| crystal | space group | theory | net magnetic moment (non-collinear calculation) [μB per formula unit] |
|---|---|---|---|
| Fe2BaO4 | Cmc2_1 | r²SCAN+U, by a search for non-collinear orders | 0.00 |
| Fe9O10 | P-1 | r²SCAN+U, by a search for non-collinear orders | 0.00 |
| hexagonal Mn3Ge | P6_3/mmc | r²SCAN, by a search for non-collinear orders | 0.00 |
| Pt2MnCa2 | Immm | r²SCAN, by a search for non-collinear orders | 0.00 |